DFT results

According to r2SCAN, WRu3 (I4/mmm) has a density of states within about 0.2 eV of the Fermi level of 0.801 states/eV per atom.
At the r2SCAN level, P substituting for Se (next to 4 Ca and 2 Y) in Ca4YSe5 (I4/m) (1 in 15) shows a density of states within about 0.4 eV of the Fermi level of 0.197 states/eV per atom.
At the PBEsol+SOC level, Fe5Ni (C2/m) (remark: not the ground state) shows a magnetic moment of 0.4 μB/atom.
At the r2SCAN level, TiAlBrCl5 (P1) (remark: doubtful: the cells may differ in a second way, such as a distortion that only some of them made, so their differences needn't come from the stated change) shows an energy of mixing from TiAlBr6 and TiAlCl6 in the R-3 structure of -11.09 meV/atom.
According to r2SCAN, a neutral O interstitial in SrZn3Ga (I4mm) (25-atom cell) has a density of states within about 0.4 eV of the Fermi level of 0.329 states/eV per atom.
At the HSE06+D3(BJ) level, a 2D sheet of PtTeSe4 (C2/m) (3-layer) (remark: doubtful) shows a calculated band gap of 0.4 eV.
At the r2SCAN level, CuCoS2 (R-3m) shows a formation energy of -0.4 eV/atom.
According to HSEsol, a 2D sheet of Hf2TaSe6 (R-3) (4-layer) has a calculated band gap of 0.0 eV.
At the HSE12+SOC level, ScZr2In3 (Cmmm) shows a calculated band gap of 0.0 eV.
At the LDA level, a SrTiIr(100) slab (P4/nmm) (d_slab = 6.4 Å) shows a density of states within about 0.2 eV of the Fermi level of 1.254 states/eV per atom.
According to HSE06, a neutral B interstitial (B_i) in Mn3Fe3Ge2 (P-6m2) (cell size N_atoms = 24) has a density of states within about 0.4 eV of the Fermi level of 0.336 states/eV per atom, a spin polarisation near the Fermi level of -24.14 %, a net spin moment of the cell of 57.56 μB and a largest spin moment on one atom of 3.872 μB.
At the LDA level, Te at the Sb position (Te_Sb) (site 4 of 5) in Ga3Al3PSb5 (Pmm2) (site fraction 1/10) (remark: doubtful: it includes the strain energy of another functional's geometry) shows a substitution energy of 0.2 eV.
At the r2SCAN+D3(BJ)-ATM+SOC level, Cs3H2F (Immm) shows a volume of 30 Å³/atom.
At the HSE06 level, Si substituting for Sn in stannite Cu2CdSnS4 (I-42m) (1 in 4) shows a calculated widest gap near the Fermi level of 1.369 eV and a calculated gap between filled and empty levels of 1.369 eV. Experimentally, undoped Cu2CdSnS4 (tetragonal, I-42m) has a band gap of 1.38 eV.
At the r2SCAN level, Ba at the Cs position (Ba_Cs) in Cs2Sb2Al2O7 (P-3m1) (site fraction 1/6) shows a substitution energy of -0.2 eV.
At the r2SCAN level, a neutral C interstitial in MgLaSn (P4/nmm) (24-atom cell) shows a density of states within about 0.4 eV of the Fermi level of 0.556 states/eV per atom.
According to HSE06, the (10-11) surface of RuNi2Cu2 (R-3m) (6.6 Å film) has a calculated band gap of 0.0 eV.
At the r2SCAN+D3(BJ) level, the neutral Hf vacancy (Vac_Hf) (site 3 of 3) in Hf3VS8 (P2/m) (24-atom supercell, elemental reference states) shows a formation energy of 8.5 eV.
At the r2SCAN level, the (11-20) surface of YZrB4 (P6/mmm) (8.0 Å film) shows a surface energy of 2.9 J/m2.
At the PBEsol level, the (110) surface of Hf3ZrFe4 (P4/mmm) (11.0 Å film) shows a work function of 4.3 eV.
According to HSE06, a Ti2Ru3Ni2Al3(110) slab (P4mm) (d_slab = 6.4 Å) has a density of states within about 0.2 eV of the Fermi level of 0.497 states/eV per atom.
At the r2SCAN level, a neutral Cu interstitial (Cu_i) in SnAl2O4 (Ama2) (cell size N_atoms = 42) shows a net spin moment of the cell of 1 μB and a largest spin moment on one atom of 0.159 μB.
At the r2SCAN level, ZnAl4As4Se (R3m) shows a volume of 23 Å³/atom.
At the r2SCAN level, Te at the P position (Te_P) in a sheet of LiAlP2S6 (site fraction 1/8) shows a calculated widest gap near the Fermi level of 0.884 eV and a calculated gap between filled and empty levels of 0.769 eV.